DFT results

Crystal, Space group, System, Method, Remark, Result
Zr3GeO8, I-42m, -, TASK, -, calculated min. direct gap minus Eg (TASK mGGA) 0.13 eV
Sc5O7, C2/m, -, the RPA on formation and cohesion (on r²SCAN's orbitals), -, random-phase-approximation (RPA) formation energy -3.68 eV per atom; E_coh (RPA) 6.75 eV per atom
CaY16Zn7S32, P-43m, -, r²SCANh, -, magnetic moment 0.00 Bohr magnetons per atom
W2InLiO8, C2/c, "neutral point defect V_{O}, under oxygen-rich conditions", DFT (r2SCAN), -, formation enthalpy 4.59 eV
ZnAg2SiO4(010) surface, Pc, -, DFT (r2SCAN), -, valence band maximum below the vacuum level 5.69 eV
Zr2Ni2As3, C2/m, -, DFT (r2SCAN), -, crystallographic density Dx 7.45 g/cm^3; energy relative to the most stable decomposition products 37 meV per atom; cohesion energy 5.07 eV per atom; total density of states (TDOS) at EF 0.45 per eV per atom
CsErFeSe3, Cmcm, -, DFT (r2SCAN), -, crystallographic density Dx 5.48 g/cm^3; energy relative to the most stable decomposition products 28 meV per atom
GdK3Br3Cl3, R3, -, r²SCAN+rVV10, the magnetic order is undecided, magnetic moment 0.70 Bohr magnetons per atom
AuPbO2, P-1, -, DFT (r2SCAN), -, energy separation between the highest and second-highest valence bands at the VBM k-point 0.98 eV
Sn4Zr5(10-10) surface, P63/mcm, -, DFT (r2SCAN), -, adsorption energy E_ads of F at the r2SCAN level -2.864 eV
Ir3Ru4, P63/m, -, DFT (r2SCAN), -, volume per atom 13.8 A^3/atom
apatite-type La3Ba2Si3O12F, -, -, hybrid DFT (HSE06), -, calculated min. direct gap 6.68 eV